C2H5 adsorbed on Si-terminated NiSi2(111); RPBE//rev-vdW-DF2 (remark: the same calculation in rev-vdW-DF2 missed its lab check); formation energy ΔE_f with respect to gaseous CH4 and H2: 0.99 eV
interstitial O in non-crystalline In-Ga oxide of metal ratio In:Ga = 1:2, peroxide-type site, coordination in charge state 0: O_a (Ga 1.95 Å, In 2.25 Å), O_b (Ga 1.97 Å, In 2.30 Å); HSE06 (remark: a learned potential made the glass; not checked against measurements, and a related check on crystals missed; a single hole may be bound too weakly; one site in one model; includes a lasting rearrangement of the glass; a lower form of another sort isn't counted); E_c − ε(0/-): 0.72 eV; E_c − ε(-/2-): 1.70 eV; acceptor ionization energy (0/-): 2.04 eV; ε(-/2-) − E_v: 1.07 eV
diamond cubic Si (space group Fd-3m), Zn on Si's site next to interstitial Fe, charge 0, spin 2, about Cs symmetry, nucleus: Si with 4 Si at 2.34 to 2.41 Å and 1 Fe at 2.48 Å, 2.48 Å from the atom with the most spin, mean of 2 alike; HSE06; Voronoi spin population of the atom: 0.035 electrons; integrated s spin density inside the atomic PAW sphere: -0.001 electrons; integrated p spin density inside the atomic PAW sphere: 0.009 electrons; d-orbital spin population in the atom's PAW sphere: 0.005 electrons
Mo2N (fcc metal with ordered N in half of its octahedral holes)(001) / fcc Ir(111) junction, from bottom to top, interface supercell of 6:17 surface cells, strain no more than 1.6%, close-packed rows 4° off those of the crystal before; RPBE (remark: the same calculation in r2SCAN missed its lab check; an idealized interface; a lower structure may exist); Ir-on-Mo2N work of adhesion: 2.94 J/m^2
NbSi2(10-12) slab with one Sb atom substituted at the Nb site 1.2 Å below its Si-terminated surface, optimized geometry has Sb off its nominal site; BEEF-vdW on rescaled rev-vdW-DF2 geometries (remark: the same calculation in rev-vdW-DF2 missed its lab check on pure metals); ΔE_sub (Sb from SbH3(g) − 3/2 H2(g), Nb to Nb(s)): 0.56 eV
gas-phase dissociation Hmmp⁺ → mmp + H⁺, parent molecule: 1-methoxy-2-methyl-2-propanol, mmp: 1-methoxy-2-methyl-2-propoxyl radical; ωB97M-V//ωB97X-D3(BJ) (remark: not checked against measurements); dissociation energy D_0: 9.22 eV
gas-phase reaction AsH2Cl → AsH2 + Cl; a collision-limit estimate on PBE0-D3(BJ) (remark: not checked against measurements); log10 of an upper bound on the high-pressure rate constant in s⁻¹ at 200 °C: -17.9; log10 of an upper bound on the high-pressure rate constant in s⁻¹ at 300 °C: -11.9; log10 of an upper bound on the high-pressure rate constant in s⁻¹ at 400 °C: -7.7
gas-phase reaction SbH2(NH2) → SbH2 + NH2; CCSD(T)//PBE0-D3(BJ) (remark: not checked against measurements); bond dissociation enthalpy at 298 K: 251.1 kJ/mol
clean NiSi(010) (Pnma setting, b the shortest axis), surface Si atom (bonded to 4 Ni and Si, and to O of the adsorbate; 0.2 Å above the adsorbate-free surface's top heavy atom) beside intact adsorbed OH, at a coverage of 0.89/nm²; r2SCAN+rVV10 (remark: the thin slab distorts; the surface is metastable, as it has a lower form); shortest Si–Ni bond length: 2.26 Å; Si-Ni bond length (max): 2.46 Å; Si–Si bond length: 2.50 Å; interatomic distance of the Si-O bond (substrate to adsorbate): 1.65 Å
corundum-type gallium(III) oxide, point defect Sb_Ga, in the q = +2 charge state; PBEsol; antimony–oxygen distance for the 3 closest oxygen neighbors: 1.96 Å; stretching force constant between antimony and each of its 3 nearest oxygen atoms: 13.7 eV/Å²; interatomic distance r between Sb and its 4th–6th closest O atoms: 2.03 Å; k_stretch(Sb–O) for the 4th–6th nearest O: 8.8 eV/Å²
the product complex of the gas-phase ligand exchange WOCl4 + Al(CH3)3 → WO(CH3)Cl3 + Al(CH3)2Cl, singlet; ωB97X-D3(BJ); d(W–Cl) for the bond broken by the reaction: 2.68 Å; bond order (Mayer) of the W–Cl bond broken on going from reactants to products: 0.44; d(Al–C) for the bond broken by the reaction: 3.73 Å; bond order (Mayer) of the Al–C bond broken on going from reactants to products: 0.00; r_W–C (bond formed during the reaction): 2.13 Å; Mayer bond order (MBO) of the W–C bond created during the reaction: 1.09
W native oxide, modeled as a-WO3 with 4.1 OH/nm², full inhibitor layer of butanethiol (bound by BuSH + OH* → C4H9S* + H2O), 1.46 nm² surface unit cell, packing density 4.1 molecules/nm²; r2SCAN+rVV10 (remark: one patch of a glass that a learned potential made; the full layer is unfavourable at 200 °C and 100 Pa; this layer may not form); E_HOMO − E_vac of the slab: -5.44 eV; energy of the slab's lowest empty electronic level with the vacuum level at zero: -4.15 eV
dissociation of adsorbed CH4 into adsorbed CH3 and H on Pt(111); harmonic transition-state theory on optB88-vdW//rev-vdW-DF2 (remark: the same calculation in rev-vdW-DF2 missed its lab check on barriers); log10 of the forward rate coefficient in s⁻¹ at 200 °C: 4.1; log10 of the forward rate coefficient in s⁻¹ at 300 °C: 5.3; log10 of the forward rate coefficient in s⁻¹ at 400 °C: 6.2; log10 k_b (s⁻¹ per site, unit coverages) at 300 °C: 6.1; log10 of the reaction probability per gas-surface collision at 300 °C: -5.8
a-SiO2 (4.1 OH/nm²), (benzene)(1,3-cyclohexadiene)ruthenium adsorbed on a full inhibitor layer of acetic acid (bound by AcOH + OH* → C2H3O2* + H2O; 3.4 per nm²), less one molecule per cell,, in-plane cell area 1.45 nm²; transition-state theory on optB88-vdW//r2SCAN+rVV10 (remark: not checked against measurements; one patch of a glass that a learned potential made; the slab has a lower form; with estimated vibrations); Arrhenius parameter E_a of molecular desorption at 250 °C: 0.82 eV; log10 k_des (k_des in s⁻¹) for desorption of the intact molecule at 150 °C: 8.2; log10 k_des (k_des in s⁻¹) for desorption of the intact molecule at 250 °C: 10.0; log10 k_des (k_des in s⁻¹) for desorption of the intact molecule at 350 °C: 11.3
gas-phase reaction CF2Cl2 → CFCl2 + F; PBE0-D3(BJ); C-L bond length in the reactant (L = leaving ligand, bound through F): 1.327 Å; Wiberg-Mayer bond order to the leaving group (total): 0.92; k_rel (relaxed force constant) of the bond undergoing dissociation: 556 N/m; Bader charge of the leaving ligand in the reactant: -0.64 e; electronic dissociation energy with fragments kept at their geometries in the reactant: 484 kJ/mol
α-aluminum oxide (space group R-3c, #167), point defect Mg_Al, q = -1, without phonon-carrier scattering, orientational average; r2SCAN + T-matrix and Boltzmann transport (remark: this method missed its lab check on dopants that give free carriers; the defect's scattering is probably a little low); κ_L at 300 K with 1 × 10¹⁷ defects/cm³: 39.5 W/m-K; lattice thermal conductivity (LTC) with 1 × 10^18 defects/cm^3 at T = 300 K: 39.5 W/m-K; lattice thermal conductivity at 300 K for a defect concentration of 1 × 10¹⁹ cm⁻³: 39.4 W/m-K; k_ph (300 K, defect conc. 1e20 cm⁻³): 38.0 W/m-K; phonon thermal conductivity at 300 K and a defect density of 1 × 10²¹ cm⁻³: 31.2 W/m-K